| crystal | symmetry | case | functional | remark | result |
|---|---|---|---|---|---|
| ordered Na3OCl0.5Br0.5 | Cmmm, orthorhombic | - | PBEsol | - | calculated min. direct gap 1.978 eV |
| GeBi2S4 | I-4m2, tetragonal | - | PBEsol | - | volume 24.0 Å³/atom |
| NiAu6In2 | C2/m | - | SevenNet-l3i5 (machine-learned potential) | - | volume 18.2 Å³/atom |
| Lu2Ca2O5 | P4/mmm, tetragonal | - | HISS+SOC | - | volume 15.2 Å³/atom |
| Ba2LaTaO6 | R-3 | -1.5% biaxial strain in the (11-20) plane, other dimensions held | PBEsol | doubtful: the cells may differ in a second way, such as a distortion that only some of them made, so their differences needn't come from the stated change | electron effective mass 0.74 mₑ |
| PtSn2ZrS8 | P3m1, trigonal | +1% strain applied along the [1-100] axis | HSE06 | - | calculated min. direct gap 2.022 eV |
| In4Al2Ba3 | C2/m, monoclinic | under 3 GPa | HISS | - | calculated electronic band gap 0.00 eV |
| AgPd2Sr2 | Immm, orthorhombic | - | SG4 | - | N(E) within ~0.2 eV of EF 0.342 states/eV per atom |